vdW-DF3-opt1 run on La3Si2C2 (space group I4/mmm, no. 139), (100) slab, 7.6 Å thick film finished: work function = 3.27 eV
DFT-r2SCAN run on Hf4NiGe4 (space group C2/m, no. 12), (110) slab, 13.8 Å thick film finished: mean distance to the nearest neighbour = 2.554 Å, distance between the film's outermost nuclei = 13.82 Å, shortest distance between two atoms = 2.355 Å